DFT results

When a Ga atom (bonded to 4 O; 3.75 Å from the defect) at interstitial H (charge +1; as a hydroxyl; nearest metals In at 2.6 Å, In at 2.7 Å, Ga at 3.0 Å, Ga at 3.1 Å and Zn at 3.1 Å) in low-density a-InGaZnO4 (ρ = 5.24 g/cm³) is calculated with r²SCAN (remark: not checked against measurements; a learned potential made the glass; without the cell's charged background, about 0.2 eV higher per unit of positive charge; with the core hole its sign may differ), the initial-state Ga 1s binding energy relative to the average for gallium in the defect-free film is -0.06 eV and the defect-induced initial-state shift in the Ga 1s binding energy of the same atom is -0.12 eV.